Calculated properties

| compound | symmetry | theory | DOS near EF (about ±0.2 eV) [states/eV per atom] |
|---|---|---|---|
| Sn2Si3C4Ge | I-4m2 | DFT (r2SCAN) | 0.114 |